Calculated properties

A Ga atom (bonded to 5 O at 1.86 to 2.25 Å) in low-density a-InGaZnO<sub>4</sub> (ρ = 5.24 g/cm³) (defect-free, melt-quenched sample 2) was studied in r²SCAN (remark: such values missed their lab check; a learned potential made the glass), where its C_Q (e²qQ/h) of ⁷¹Ga equals -10.8 MHz and its EFG tensor asymmetry equals 0.35.